Calculated properties

| formula | space group | system | theory | remark | result |
|---|---|---|---|---|---|
| aluminium arsenide (AlAs) | - | biaxially strained by +2.25% in the (001) plane | GFN1-xTB (tight binding) | - | strain-induced change in total energy 4.670 meV per atom; half-trace of the in-plane stress tensor (compression negative) 1.482 GPa |
| monoclinic NbW2Mo | Pm | - | PET-MAD-S 1.6 (machine-learned potential) | without LO-TO splitting | highest optical phonon frequency at Γ 222 cm-1 |
| trigonal MgBeO2 | P3m1 | [1-100] axis strained uniaxially by +1.5% | HSE06@PBE | - | calculated minimum direct band gap 6.260 eV |
| trigonal TiHfCN | P3m1 | - | PET-OMat-S (machine-learned potential) | - | formation energy per atom -0.80 eV atom⁻¹ |